Calculated properties

Task: estimate the r2SCAN+rVV10 result for a free-standing TiO2(110) thin film (rutile, P42/mnm, 6 cation layers) (2×1, bare, 2 Ga for Ti and 1 O vacancy per cell (38 Å²), dopants in the cation layer just beneath the outermost one) (remark: not checked against measurements; the k-mesh can miss a band edge).
Answer: ionisation potential of the dopant-side surface 8.05 eV, E_vac − E_VBM at the far surface 7.65 eV, electron affinity χ on the dopant side 5.71 eV, E_vac − E_CBM at the far surface 5.30 eV and calculated Eg (counting any surface states) 2.35 eV

Task: estimate the r2SCAN+rVV10//rev-vdW-DF2 result for the splitting of the adsorbed amidinate complex Co(CH3NC(CH3)NCH2)(Me-amd) into Co(Me-amd) and CH3NC(CH3)NCH2 adsorbates on CoSi2(110) terminated by cobalt and silicon (Me-amd: N,N'-dimethylacetamidinate) (remark: this method puts whole depositions too far uphill).
Answer: reaction energy at infinite separation of the adsorbed species -2.36 eV

Q: What does ωB97M-V//r2SCAN+rVV10 give for the ligand transfer F* + SiCl3(CH3) → Cl* + SiFCl2(CH3), which hands Cl to a top Sc atom (originally bonded to 5 F) on ScF3(100) at its fivefold site (1.62 nm² cell) (remark: not checked against measurements)?
A: The lowest bound-state energy found, referenced to the separated reactants is -1.48 eV and the ΔE_rxn from the most strongly bound state found to the separated products is 0.96 eV.

Task: estimate the DFT (r2SCAN) result for an O atom (bonded to 3 Ga; 2.48 Å from the defect) at interstitial H (charge -1; as H on metal; nearest metals Ga at 1.7 Å, Ga at 1.8 Å, Ga at 2.6 Å, Zn at 2.7 Å and In at 3.1 Å) in a-In–Ga–Zn–O with cation ratio In:Ga:Zn = 1:4:1 (remark: not checked against measurements; a learned potential made the glass; usually not the lowest form at this charge; without the cell's charged background, about 0.2 eV higher per unit of positive charge; with the core hole its sign may differ).
Answer: initial-state O 1s core-level shift (CLS) from the mean O binding energy in the defect-free film 0.21 eV and O 1s binding energy shift in the initial-state approximation, relative to the same atom without the defect -0.08 eV

Task: estimate the DFT (r2SCAN) result for an O atom (bonded to 4 Zn; 3.09 Å from the defect) at an O vacancy with one H 4.0 Å away (charge +1; as H on metal; the missing O was bonded to 1 In and 2 Zn; the metals nearest to the vacant site are Zn at 1.8 Å, In at 2.2 Å, Zn at 2.3 Å, In at 2.8 Å and Ga at 3.1 Å) in amorphous InGaZnO4 (cooled at 270 K/ps) (remark: such values missed their lab check; a learned potential made the glass; includes a lasting rearrangement of the glass).
Answer: ¹⁷O quadrupolar coupling constant C_Q 4.04 MHz and ηQ 0.46

Q: What does r2SCAN+rVV10//rev-vdW-DF2 give for CH3CH2OH adsorbed on Mo(110) precovered with 2.7 CH2CHCH2 per nm² (1.12 nm² cell) (remark: the same calculation in rev-vdW-DF2 missed its lab check on clean surfaces)?
A: The adsorption energy ΔE_ads (exothermic negative) is -0.79 eV and the ΔE_ads relative to the clean surface (positive = weaker adsorption) is 0.29 eV.

Q: What does r2SCAN+rVV10 on rescaled rev-vdW-DF2 geometries give for the atomic P adsorbate on the Si-terminated PtSi (011) facet (cell convention b < a < c, P, 1.3 nm⁻², minimum-energy site) (remark: the same calculation in rev-vdW-DF2 missed its lab check on pure metals)?
A: The phosphorus adsorption energy ΔE_ads referenced to PH3(g) − 3/2 H2(g) (negative values are exothermic) is -0.27 eV.

Q: What does r2SCAN with semicore states give for an O atom (bonded to 1 In and 2 Zn at 1.86 to 2.10 Å) in a-In–Ga–Zn–O with cation ratio In:Ga:Zn = 2:1:2 (quenched structure 6, no defects) (remark: such values missed their lab check; a learned potential made the glass)?
A: The ¹⁷O quadrupolar coupling constant C_Q is 3.36 MHz.

Task: estimate the HSE06 on r2SCAN geometries result for an O atom (bonded to 4 Zn; 3.76 Å from the defect) at an O vacancy holding two H (charge +2; as one H on metal and a hydroxyl; the missing O was bonded to 1 In and 3 Zn; nearest metals Zn at 1.7 Å, In at 1.9 Å, Zn at 2.2 Å, Zn at 2.7 Å and In at 3.3 Å) in amorphous InZnO_x (In/Zn = 1/2) (remark: such values missed their lab check; a learned potential made the glass).
Answer: ¹⁷O quadrupolar coupling constant C_Q 2.00 MHz

Q: What does RPBE give for tetragonal Pt2Si [I4/mmm] (tensile loading in the [001] direction, uniaxial stress state) (remark: past the first instability in r2SCAN)?
A: The true stress at 17.5% elongation is 21.4 GPa, the true stress at 20% elongation is 23.5 GPa, the true stress at 22.5% elongation is 25.3 GPa, the true stress at 25% elongation is 27.1 GPa, the true stress at 27.5% elongation is 28.4 GPa and the true stress at 30% elongation is 29.2 GPa.

Q: What does rev-vdW-DF2//r2SCAN+rVV10 give for SiMe4 adsorbed on bare rutile SnO2(110) (coverage 0.78 per nm², reacted: split into SiC3H9 (on O) and CH3O (with O from the surface, unbound), 1 Si-C bond opened) (remark: not checked against measurements; electrons probably enter the slab's conduction band, so it's sensitive to the cell and method; depends on the slab's thickness; other products may be lower)?
A: The reactive adsorption energy E_ads vs. gas-phase adsorbate (more negative = stronger binding) is -1.12 eV.

Q: What does DFT (PBEsol) give for the band of the O-H stretch of hydrogen-bonded OH bonded to three Mg (the lower in wavenumber of 2 such; one mode per cell) at the reacting site after the step O-H* + Hf(NMe2)4 → O-Hf(NMe2)3* + HNMe2 on hydroxylated MgO(111), with 13.1 bridging OH per nm² (0.9 nm² surface cell) (remark: the product may have lower forms)?
A: The mean bond distance of the stretching bonds is 0.996 Å.

Q: What does DFT (LDA) give for layered hexagonal (held flat) Al0.67Sc0.33N with C on 2.08% of the anion sites and O on 2.08% of the anion sites (stress-free, Al32Sc16CN46O SQS supercell, one configuration) (remark: not checked against measurements)?
A: The a-axis length is 3.405 Å and the c-axis lattice parameter is 4.249 Å.

Task: estimate the RPBE//r2SCAN+rVV10 result for the etch step (*Ge)2(*GeI)GeI + Br(g) → (*Ge)2GeIBr + *GeI• (Br• breaking the Ge-Ge dimer bond) on Ge(100)-(2×1), with one I on each dimer atom (1.28 nm² cell) (remark: not checked against measurements; its electronic state is in doubt; the radical is already chemically bound; without the halogen atom's spin-orbit coupling).
Answer: adsorption energy of the reactant in the initial state, negative when bound -0.10 eV

Q: What does LC-ωPBE-D3(BJ)/SMD//B3LYP-D4 give for the reaction of the HF2⁻ anion with Zr(OH)3–OZr(OH)3 (model compound for ZrO2) that cleaves the Zr–O linkage in water (+3 explicit H₂O, c(etchant) = 1 mol/L, metal first coordinates the entering group, alternative to the most favorable path found) (remark: this method missed its lab check; the metal has fewer neighbors than in many solids, so may react far more easily than its film; the metal may hold too few waters; ωB97M-V's barriers on metals are below measured ones; forms with a further bridge, which can be much lower, were left out)?
A: The largest free energy barrier at 25 °C measured from the reactants or any preceding minimum is 50.5 kJ mol⁻¹.

Q: What does DFT (r2SCAN) give for Ga diffusion within the Σ5 symmetric tilt grain boundary with (210) boundary plane and [001] tilt axis in fcc Cu (remark: this method missed its lab check)?
A: The segregation energy referenced to the solute's lowest-energy site in bulk Cu (negative values favor segregation) is -0.20 eV.